Computed values

When triclinic Al11FeMn3 in No. 1 is calculated with r2SCAN, the atomic volume is 14.0 A^3/atom.

When Sm5Fe2Ga in I4/mcm is calculated with r2SCAN, the atomic volume is 25.7 A^3/atom.

We ran r²SCAN+rVV10 on monoclinic WNbS5 in No. 6 and found that its atomic volume is 19.2 A^3/atom.

When monoclinic Ir4B in No. 11 is calculated with r2SCAN, the atomic volume is 12.8 A^3/atom.